freestanding (001)-oriented tetragonal ZrO2 (P42/nmc) thin film with a thickness of 6 cation layers, indexed with a = 3.6 Å, b = 3.6 Å, c = 5.2 Å, (1×2) surface cell, unpassivated; r2SCAN+rVV10 (remark: not checked against measurements); cation-plane spacing d(1–2), numbered from the outermost plane, mean of top and bottom: 2.647 angstrom; cation-plane spacing d(2–3), numbered from the outermost plane, mean of top and bottom: 2.628 angstrom; cation-plane spacing d(3–4), numbered from the outermost plane, mean of top and bottom: 2.619 angstrom
gas-phase dissociative electron attachment e⁻ + Zr(OEt)3 → Zr(OEt)2⁻ + OEt; r2SCAN-D4//ωB97X-D3(BJ) (remark: not checked against measurements; a structure keeps a stray imaginary mode); thermodynamic threshold energy at 0 K: 4.49 eV